First-principles data

| Crystal | System | Theory | Remark | Result |
|---|---|---|---|---|
| amorphous InGaZnO4 network | reaction Zn-O + H2O → Zn-OH + H-O of one molecule with one Zn-O bond, single site picked for low TS energy, d(Zn–O) = 1.97 Å, attacked Zn coordination 4 O, leaving O coordination 2 Zn + 2 In, angles to the bond at that O = 84°, 113°, 166° | r²SCAN+rVV10 | barely checked against measurements; a learned potential made the glass; other bonds change too; probably about 0.2 eV too low, to judge by coupled cluster on molecules; the search is unsure in glasses with a metal; the attacked bond doesn't fully break | transition-state energy (relative to the free gas and the empty glass) -0.14 eV |
| NH2(ads) on Ru(0001) with an initial EtCp coverage of 1.9 per nm² | surface cell area 1.59 nm² | r²SCAN+rVV10//rev-vdW-DF2 | the same calculation in rev-vdW-DF2 missed its lab check on clean surfaces | formation energy (against NH3(g) and H2(g)) -0.57 eV |
| bare Mo(110) surface | reaction Mo(CO)6 → Mo(CO)5* + CO* at a full inhibitor layer of hexanethiol (bound by HexSH → C6H13* + S* + ½ H2; 2.6 per nm²), 1.54 nm² supercell | rev-vdW-DF2//r²SCAN+rVV10 | not checked against measurements; other bonds change too; the inhibitors move aside, over an unknown barrier; the top may be a constrained point on the way into the layer | transition-state energy (relative to the separated reactants) 0.27 eV; shift of the transition-state energy by the inhibitor (inhibited less uninhibited surface, each at its best site) 4.90 eV |
| non-crystalline SiO2 with 4.1 surface OH groups per square nanometer | reaction O-H* + SiMe3(OMe) → O-SiMe3* + MeOH (SiMe3(OMe) = methoxytrimethylsilane), at a gas pressure of 10 Pa, in a 1.45 nm² simulation cell | transition-state theory on rev-vdW-DF2//r²SCAN+rVV10 | this method missed its lab check on sticking probabilities; one patch of a glass that a learned potential made; the slab has a lower form | log10 of the net rate per site in s⁻¹, ignoring competing reactions (150 °C) -9.0; log10 of the net rate per site in s⁻¹, ignoring competing reactions (250 °C) -7.8; log10 of the net rate per site in s⁻¹, ignoring competing reactions (350 °C) -7.0; log10 of the net rate per site in s⁻¹, ignoring competing reactions (450 °C) -6.3 |
| non-crystalline HfO2 with 6.7 surface OH groups per square nanometer | reaction [C2F3O2]* + Hf(NMe2)4 → NMe2* + [C2F3O2]Hf(NMe2)3* (Hf(NMe2)4 = tetrakis(dimethylamido)hafnium) at a full inhibitor layer of CF3COOH (bound by CF3COOH + OH* → C2O2F3* + H2O; 4.2 per nm²), less one molecule per cell,, at a gas pressure of 10 Pa, in a 1.19 nm² simulation cell | transition-state theory on HSE06-D3(BJ)//r²SCAN+rVV10 | not checked against measurements; from a constrained structure, not a true saddle; in the adsorbed product the ligand only bridges to the surface; one patch of a glass that a learned potential made; the constraint may raise the top; the product can fall back, so it assumes a further step that takes 1 s; with estimated vibrations | log10 of the net rate per site in s⁻¹, ignoring competing reactions (150 °C) -18.0; log10 of the net rate per site in s⁻¹, ignoring competing reactions (250 °C) -18.5; log10 of the net rate per site in s⁻¹, ignoring competing reactions (350 °C) -18.9 |